First-principles data

Compound  Space group  System  Functional  Remark  Result
NbW2  Fmmm  +0.8% biaxial strain in the (001) plane  PBE  -  density of states within about 0.2 eV of the Fermi level 0.464 states/eV per atom; mean Fermi velocity 7.680 10⁵ m/s; energy relative to the unstrained cell 2.555 meV/atom; mean in-plane stress, positive in tension 3.062 GPa
Au$_{2}$ClBr  Amm2, #38  -  PBE  doubtful: it relaxed to a cell whose proportions differ from the given one's by over 8%  density of states within about 0.2 eV of the Fermi level 0.197 states/eV per atom; mean Fermi velocity 3.134 10⁵ m/s
MoAs2  C2/m  -  PBEsol  -  density of states within about 0.2 eV of the Fermi level 0.350 states/eV per atom
MoNb2N3  Immm  -  PBE  -  density of states within about 0.2 eV of the Fermi level 0.582 states/eV per atom
NaLiNb$_{2}$S$_{6}$  R32, #155  -  PBE  doubtful  density of states within about 0.2 eV of the Fermi level 0.106 states/eV per atom
Li$_{5}$MoNAs$_{2}$  P4/mmm, #123  -  r2SCAN  -  density of states within about 0.2 eV of the Fermi level 0.328 states/eV per atom
TiCrS$_{3}$  R3c, #161  -  LDA  -  density of states within about 0.2 eV of the Fermi level 0.427 states/eV per atom; spin polarisation near the Fermi level -80.71 %; largest spin moment on one atom 2.110 μB
MoTeSe  P3m1, #156  -  rev-vdW-DF2  doubtful  density of states within about 0.2 eV of the Fermi level 0.322 states/eV per atom
SnPtSe$_{4}$  P2/m, #10  at 6 GPa  PBEsol  -  density of states within about 0.2 eV of the Fermi level 0.184 states/eV per atom
LiHg3  P63/mmc  +3.6% biaxial strain in the (0001) plane, other dimensions held  PBEsol  -  density of states within about 0.2 eV of the Fermi level 0.315 states/eV per atom; mean in-plane stress, positive in tension 2.525 GPa
HfTi$_{3}$N$_{4}$  Cmmm, #65  -  PBE  -  density of states within about 0.2 eV of the Fermi level 0.423 states/eV per atom
rock-salt HfN  Fm$\bar{3}$m, #225  -  WC  -  density of states within about 0.2 eV of the Fermi level 0.309 states/eV per atom; mean Fermi velocity 10.79 10⁵ m/s
epsilon-Ti2N  P42/mnm  -2.4% biaxial strain in the (001) plane  rSCAN  -  density of states within about 0.2 eV of the Fermi level 0.460 states/eV per atom
PtPd$_{3}$Si$_{4}$  R3, #146  lattice fixed to that of PtNi$_{3}$Si$_{4}$  r2SCAN+rVV10  -  density of states within about 0.2 eV of the Fermi level 0.326 states/eV per atom
Li$_{2}$CuBi  Fm$\bar{3}$m, #225  at 8 GPa  PBEsol  -  density of states within about 0.2 eV of the Fermi level 0.302 states/eV per atom; mean Fermi velocity 7.893 10⁵ m/s
WPtS$_{4}$  P2/m, #10  at 1 GPa  optB86b-vdW  -  density of states within about 0.2 eV of the Fermi level 0.460 states/eV per atom
rock-salt ZrN  -  -  PBE+SOC  -  density of states within about 0.2 eV of the Fermi level 0.328 states/eV per atom; mean Fermi velocity 10.23 10⁵ m/s
Ta$_{4}$OsFe$_{2}$Ir  R$\bar{3}$m, #166  uniaxially strained by -2.4% along [0001]  PW91  -  density of states within about 0.2 eV of the Fermi level 0.805 states/eV per atom; spin polarisation near the Fermi level 25.38 %; largest spin moment on one atom 1.825 μB
rock-salt ScSb  -  -  PBE  -  density of states within about 0.2 eV of the Fermi level 0.182 states/eV per atom; mean Fermi velocity 6.493 10⁵ m/s
CuS  Fm$\bar{3}$m, #225  -  PBE  -  density of states within about 0.2 eV of the Fermi level 0.544 states/eV per atom; mean Fermi velocity 7.390 10⁵ m/s
YZrTe$_{2}$  R$\bar{3}$m, #166  at 6 GPa  TPSS  -  density of states within about 0.2 eV of the Fermi level 0.627 states/eV per atom; mean Fermi velocity 5.659 10⁵ m/s
BiTaSe$_{4}$  Cmmm, #65  -  PBEsol+D3(BJ)-ATM+SOC  -  density of states within about 0.2 eV of the Fermi level 0.246 states/eV per atom
fcc Nb  -  -  PBEsol  -  density of states within about 0.2 eV of the Fermi level 1.500 states/eV per atom; mean Fermi velocity 5.011 10⁵ m/s
VWSe$_{4}$  -  ultrathin sheet  WC  -  density of states within about 0.2 eV of the Fermi level 0.609 states/eV per atom